amorphous multicomponent oxide with In, Ga and Zn cations in a mole ratio of 10:1:1, O atom (bonded to 3 In and 1 Zn at 1.89 to 2.25 Å), pristine structure from quench run 6; r2SCAN with semicore states (remark: such values missed their lab check; a learned potential made the glass); quadrupole coupling C_Q of ¹⁷O: -1.32 MHz
amorphous multicomponent oxide with In, Ga and Zn cations in a mole ratio of 2:3:1, O atom (bonded to 2 In and 2 Ga; to 1 In and 2 Ga without the defect; 3.63 Å from the defect) at interstitial H (charge -1; as a hydroxyl; nearest metals In at 2.3 Å, Ga at 2.5 Å, Ga at 2.6 Å, Ga at 2.7 Å and Zn at 3.0 Å); LAK on r2SCAN geometries (remark: such values missed their lab check; a learned potential made the glass; metals trap two of the electrons, and in HSE06 such forms are almost never as stable as charge +1; includes a lasting rearrangement of the glass); quadrupole coupling C_Q of ¹⁷O: 2.52 MHz
clean InAs(111)B-2×2, reaction Al(CH3)3(g) → Al(CH3)2* + CH3* (dissociative adsorption) at two atoms of one trimer (bare As and bare As), 1.92 nm² cell; HSE06-D3(BJ)//r2SCAN+rVV10 (remark: not checked against measurements; other bonds change too); reaction energy (from the separated reactants to the product): 0.42 eV
single Ti adatom on 1.5% biaxially tensile-strained Ta(110); RPBE (remark: not checked against measurements; functionals disagree on its spin); hopping diffusion barrier in the easiest direction: 0.287 eV
the aqueous cleavage of the Si-N bond of SiH(OH)2-NHSiH3 (a cluster model of silicon nitride) by H2PO4⁻, 3 further explicit waters, etchant at 1 mol/L, associative path; ωB97M-V/C-PCM//B3LYP-D4 (remark: this method missed its lab check; ωB97M-V's Si-N barriers are far below those from measured etch rates); Gibbs energy barrier at 25 °C (largest rise from the reactants or any minimum reached first): 59.7 kJ/mol; log10 of the Eyring rate per bond in s⁻¹ (25 °C, 1 mol/L of etchant): 2.3
amorphous CaMgSi2O6 network, reaction Ca-O + NH3 → Ca-NH2 + H-O of one molecule with one Ca-O bond, typical Ca–O bond of 2.41 Å, with 7 O around the attacked Ca and 1 Si plus 3 Ca on the leaving O, at angles of 98°, 101° and 161° to the bond, after reaction; r2SCAN+rVV10 (remark: a learned potential made the glass; other bonds change too; the attacked bond doesn't fully break); distance from the attacked Ca to the leaving O: 2.59 Å; distance from the attacked Ca to the molecule's N: 2.40 Å; distance from the molecule's N to the transferred H: 3.54 Å; distance from the leaving O to the transferred H: 0.97 Å
amorphous form of InGaZnO4, Zn atom (bonded to 4 O; 3.50 Å from the defect) at interstitial H (charge -1; as H on metal; nearest metals Ga at 1.7 Å, Zn at 1.7 Å, Zn at 2.7 Å, Ga at 3.3 Å and Ga at 3.3 Å); HSE06 on r2SCAN geometries (remark: such values missed their lab check; a learned potential made the glass; usually not the lowest form at this charge; includes a lasting rearrangement of the glass); quadrupole coupling C_Q of ⁶⁷Zn: 31.8 MHz
carborundum (F-43m), Si_i at the C-terminated core of the Lomer dislocation, Burgers vector 1/2⟨110⟩, line along ⟨110⟩, glide plane (001), core structure: 5/7 ring, one defect per 12.3 Å of line; r²SCAN (remark: not checked against measurements; an electronic state is unsure; the crystal between the cell's cores is strongly sheared); transition level above the bulk valence band (+2/0, at the core): 0.56 eV; transition level above the bulk valence band (+3/+2, in the bulk): 1.28 eV; transition level above the bulk valence band (+2/0, in the bulk): 1.42 eV
an O vacancy near the interface of ZrO2/SiO2 on Si(001), 2.7 Å into the amorphous SiO2 from interface 3, the second interface of SiO2 with ZrO2, at a site bonded to 1 Si + 1 Zr, Fermi level at the VBM of Si, against O2 molecules; HISS (remark: one site in one model; includes a wider rearrangement of the stack; not checked against measurements); formation energy (charge +2): 5.57 eV
gas-phase ion-pair formation e⁻ + SnCl2(NMe2) → SnCl2⁻ + NMe2⁺ (rearranged) + e⁻; B2GP-PLYP-D3(BJ)//ωB97X-D3(BJ) (remark: not checked against measurements); thermochemical threshold energy at 0 K: 5.23 eV
amorphous In-Ga-O with In:Ga = 2:1, In atom (bonded to 4 O; to 5 O without the defect; 3.47 Å from the defect) at interstitial H (charge -1; as H on metal; nearest metals In at 1.8 Å, In at 2.0 Å, Ga at 2.7 Å, In at 3.5 Å and In at 3.6 Å); LAK on r2SCAN geometries (remark: such values missed their lab check, which had only other elements; a learned potential made the glass; usually not the lowest form at this charge; includes a lasting rearrangement of the glass); quadrupole coupling C_Q of ¹¹⁵In: -293 MHz
transition state of carbon in-diffusion at the aluminum-terminated NiAl(100) surface, θ_C = 1.5 atoms/nm², between the lowest energy minima in the depth ranges 0–2.15 Å and 2.15–4.3 Å; rev-vdW-DF2; vibrational frequency of C in the fixed host (lower of two modes across the path): 546 cm⁻¹; vibrational frequency of C in the fixed host (higher of two modes across the path): 752 cm⁻¹